Calculated properties

Compound	Symmetry	System	Functional	Remark	Result
diamond cubic Si	Fd-3m	interstitial Ag, charge +1, no free-carrier scattering, 1e20 defects/cm³	PBEsol (partly with r2SCAN force constants) + T-matrix and Boltzmann transport	the same calculation in r2SCAN missed its lab check on dopants that give free carriers	relative decrease in lattice thermal conductivity κL at 300 K 59 %; increase in inverse thermal conductivity at 300 K 11 m K/kW
gas-phase dissociative ionization e⁻ + GeMe(OH) → Ge(OH)⁺ + CH3 + 2 e⁻	-	-	B2GP-PLYP-D3(BJ)//ωB97X-D3(BJ)	not checked against measurements	thermochemical threshold Eth(0 K) 9.55 eV
CH₂(ads) on Si-terminated TiSi₂(111), C54 phase	-	-	RPBE//rev-vdW-DF2	the same calculation in rev-vdW-DF2 missed its lab check	formation energy ΔEf with respect to gaseous CH₄ and H₂ 1.33 eV
elementary step CH₃CCHC(CH)O* + O* → CH₃CCHC(C)O* + OH* on Mo(321)	-	-	optB88-vdW//rev-vdW-DF2	not checked against measurements	ΔrE for separately adsorbed species 0.10 eV
greenockite (cadmium monosulfide)	-	oxygen-for-sulfur substitution	DD-RSH-CAM	-	r_min(O–S), charge state q = +2 1.65 angstrom; off-centre displacement of the O atom at charge +2 1.44 angstrom; r_min(O–Cd), charge state q = 0 2.24 angstrom; off-centre displacement of the O atom at charge 0 0.01 angstrom
PdIn	Pm-3m	averaged over orientations, single crystal with fully diffuse surfaces	r2SCAN + spin-orbit coupling + a Boltzmann size-effect model	not checked against measurements; its bulk resistivity comes from a calculation that missed its lab check	ρ_film (5 nm, 295 K) 19.3 μΩ-cm; ρ_film (10 nm, 295 K) 15.0 μΩ-cm; ρ_film (20 nm, 295 K) 12.6 μΩ-cm; ρ_film (50 nm, 295 K) 11.3 μΩ-cm
In-Ga-Zn oxide (amorphous, 3:1:1 metal atomic ratio)	-	Ga atom (neighbours O at 1.83, 1.83, 1.91 and 1.92 Å; H at 1.95 Å; nearest metal Ga at 3.04 Å; 1.95 Å from the defect) at interstitial H (charge 0; as H on metal; nearest metals In at 1.9 Å, Ga at 2.0 Å, Zn at 2.4 Å, In at 3.5 Å and Zn at 3.6 Å)	LAK on r2SCAN geometries	a learned potential made the glass; the structure isn't a minimum in HSE06; the isotropic part lacks core polarization; this form is never the stable one in HSE06	A_iso(⁶⁹Ga) -149 MHz; smallest-magnitude ⁶⁹Ga A-tensor principal value -131 MHz; principal value of A(⁶⁹Ga) with the second-largest magnitude -155 MHz; largest-magnitude principal value of the ⁶⁹Ga hyperfine tensor -161 MHz
Ca + Zn system (two neutral atoms in free space)	-	lowest electronic state found, head-on collision, by centre-of-mass energy	scalar-relativistic CCSD(T)	not checked against measurements; less sure, as one determinant describes the pair poorly	turning-point distance for a collision energy of 10 eV 1.643 angstrom; turning-point distance for a collision energy of 30 eV 1.280 angstrom; turning-point distance for a collision energy of 3000 eV 0.3483 angstrom
a vacancy of Te in free-standing monolayer GaTe	-	-	dielectric-dependent range-separated hybrid r2SCAN	-	ground-state charge for electron chemical potential at midgap 0.00 e; most positive stable charge state 2 e; minimum stable charge state -2 e
gas-phase reaction SiMe3(NHSiMe3) + HF → SiMe2F(NHSiMe3) + CH4	-	-	CCSD(T)//PBE0-D3(BJ)	-	reaction enthalpy ΔHr at T = 298 K -161.1 kJ/mol
amorphous InGaZnO4 of low density (4.75 g/cm³)	-	Ga atom (with a share of the trapped electrons; neighbours O at 1.85, 1.87 and 1.92 Å; nearest metal In at 2.78 Å; 1.47 Å from the defect) at an O vacancy (charge 0; the missing O was bonded to 1 In, 1 Ga and 1 Zn; nearest metals Ga at 1.5 Å, In at 1.9 Å, Zn at 2.2 Å, Ga at 3.3 Å and Ga at 3.4 Å)	r2SCAN	not checked against measurements; a learned potential made the glass; with the core hole its sign may differ	initial-state Ga 1s core-level binding energy shift relative to the Ga average in the defect-free film -0.14 eV; initial-state ΔBE(Ga 1s) vs. the same atom without the defect 0.43 eV
the gas-phase silylation MoF6 + SiH4 → Mo(SiH3)F5 + HF	-	-	PW6B95-D3(BJ) on a saddle from the learned potential OrbMol-v2	not checked against measurements; DFT didn't confirm this saddle	electronic energy change from the separated reactants to the transition structure on the singlet potential energy surface 169.7 kJ/mol